La2Ir4GaSi3 in P-4m2 / r2SCAN meta-GGA / Ga 4s PDOS per atom integrated over occupied states: 1.1 / occupied Ga 4s band center relative to the Fermi level: -7.12 eV / Ga 4p PDOS per atom integrated over occupied states: 2.1 / occupied Ga 4p band center relative to the Fermi level: -4.03 eV / Si 3p PDOS per atom integrated over occupied states: 2.7 / occupied Si 3p band center relative to the Fermi level: -4.09 eV
Nb4SiC2As in P-6m2 / r2SCAN meta-GGA / As 4s PDOS per atom integrated over occupied states: 1.5 / occupied As 4s band center relative to the Fermi level: -11.99 eV / As 4p PDOS per atom integrated over occupied states: 3.6 / occupied As 4p band center relative to the Fermi level: -4.11 eV
Y5Sn3C in P63/mcm / r2SCAN meta-GGA / Y 4d PDOS per atom integrated over occupied states: 2.0 / Sn 5s PDOS per atom integrated over occupied states: 1.4 / occupied Sn 5s band center relative to the Fermi level: -7.25 eV / Sn 5p PDOS per atom integrated over occupied states: 3.2 / occupied Sn 5p band center relative to the Fermi level: -1.89 eV / C 2p PDOS per atom integrated over occupied states: 3.3
LaAg6F12 (lanthanum silver fluoride) in R-3 / r2SCAN meta-GGA / F 2p PDOS per atom integrated over occupied states: 5.6 / centre of gravity of the occupied F 2p states with respect to the top of the valence band: -3.81 eV
Ba-Ag-Au-Zn compound Ba2AgAu4Zn3 in P-4m2 / r2SCAN meta-GGA / Zn 3d PDOS per atom integrated over occupied states: 10 / occupied Zn 3d band center relative to the Fermi level: -7.51 eV
Nb-Mo-Fe compound NbMo3Fe8 in P3m1 / r2SCAN meta-GGA / Nb 4d PDOS per atom integrated over occupied states: 4.3 / occupied Nb 4d band center relative to the Fermi level: -2.36 eV / Mo 4d PDOS per atom integrated over occupied states: 5.4 / occupied Mo 4d band center relative to the Fermi level: -2.27 eV / Fe 3d PDOS per atom integrated over occupied states: 6.7 / occupied Fe 3d band center relative to the Fermi level: -2.72 eV
Ni3VTe4 (nickel vanadium telluride) in P-43m / r2SCAN meta-GGA / Ni 3d PDOS per atom integrated over occupied states: 8.9 / occupied Ni 3d band center relative to the Fermi level: -1.74 eV / V 3d PDOS per atom integrated over occupied states: 4.0 / occupied V 3d band center relative to the Fermi level: -1.71 eV / Te 5s PDOS per atom integrated over occupied states: 1.8 / occupied Te 5s band center relative to the Fermi level: -11.66 eV
Ba3AgPdO6 (barium silver palladium oxide) in R-3c / r2SCAN meta-GGA / Ag 4d PDOS per atom integrated over occupied states: 9.7 / occupied Ag 4d band center relative to the Fermi level: -3.00 eV / Ba 5p PDOS per atom integrated over occupied states: 5.8 / occupied Ba 5p band center relative to the Fermi level: -11.30 eV / Pd 4d PDOS per atom integrated over occupied states: 7.9 / occupied Pd 4d band center relative to the Fermi level: -4.18 eV